Computed values

formula; system; method; remark; result
amorphous 61.4SiO2–20.5Li2O–18.1GeO2 (mol%); -; r2SCAN+rVV10; "a learned potential made the glass; this method failed its lab check; its conductivities tend to be low"; "Allen-Feldman thermal conductivity (100 K) 0.445 W/(m K); Allen-Feldman thermal conductivity (150 K) 0.622 W/(m K); Allen-Feldman thermal conductivity (200 K) 0.743 W/(m K); Allen-Feldman thermal conductivity (250 K) 0.829 W/(m K); Allen-Feldman thermal conductivity (400 K) 0.975 W/(m K); Allen-Feldman thermal conductivity (500 K) 1.03 W/(m K)"
amorphous Hf0.5Al0.26Zr0.15La0.09O1.09N0.49; -; r2SCAN+rVV10; "a learned potential made the glass; this method failed its lab check; its conductivities tend to be low"; "Allen-Feldman thermal conductivity (100 K) 0.366 W/(m K); Allen-Feldman thermal conductivity (150 K) 0.515 W/(m K); Allen-Feldman thermal conductivity (200 K) 0.633 W/(m K); Allen-Feldman thermal conductivity (250 K) 0.720 W/(m K); Allen-Feldman thermal conductivity (400 K) 0.865 W/(m K); Allen-Feldman thermal conductivity (500 K) 0.911 W/(m K)"
amorphous Sb27Ge17Se56; -; r2SCAN+rVV10; "a learned potential made the glass; this method failed its lab check; its conductivities tend to be low"; "Allen-Feldman thermal conductivity at 300 K 0.158 W/(m K); thermal diffusivity at 300 K 0.118 mm²/s"
amorphous 80SnO2–20HfO2 (mol%); -; r2SCAN+rVV10; a learned potential made the glass; "electronic dielectric constant 4.27; static dielectric constant 15.1"
amorphous As51Ge5Se44; -; DFT-HSE06; a learned potential made the glass; calculated gap without tail states 1.986 eV
amorphous As40In9Se51; -; r2SCAN+rVV10; a learned potential made the glass; "density 4.761 g/cm³; Young's modulus 21.630 GPa; mean coordination 2.733; mean bond length 2.506 Å; formation energy -0.130 eV/atom"
amorphous Ge21As20S59; -; r2SCAN+rVV10; a learned potential made the glass; "mean Born charge (As) 1.19 e; mean Born charge (Ge) 2.57 e; mean Born charge (S) -1.33 e"
amorphous 29In2O3–51.6SnO2–19.4WO3 (mol%); -; r2SCAN+rVV10; a learned potential made the glass; "density 6.779 g/cm³; Young's modulus 99.250 GPa; mean coordination of the cations 5.697; mean bond length 2.075 Å; formation energy -1.865 eV/atom"
amorphous InGaZnO4; Ir on In's site; DFT-HSE06; "this method failed its lab check; a learned potential made the glass; often metastable"; "standard deviation over sites of the transition level above valence band (0/-1) 0.48 eV; standard deviation over sites of the transition level above valence band (-1/-2) 0.31 eV; standard deviation over sites of the transition level above valence band (0/-2) 0.31 eV"
amorphous 63MgO–21.2Al2O3–15.8SiO2 (mol%); -; a learned potential; -; "density 2.839 g/cm³; number density 84.545 atoms/nm³; mean coordination of the cations 4.499"
amorphous 79.5SiO2–11.4Y2O3–9Al2O3 (mol%); -; DFT-r2SCAN; a learned potential made the glass; formation energy -3.102 eV/atom
amorphous Ge26Se61S13; -; r2SCAN+rVV10; "a learned potential made the glass; its conductivities tend to be high"; "Cahill-Pohl minimum thermal conductivity at 300 K 0.25 W/(m K); Cahill-Pohl minimum thermal conductivity at high temperature 0.26 W/(m K); longitudinal speed of sound 2.14 km/s; transverse speed of sound 1.17 km/s"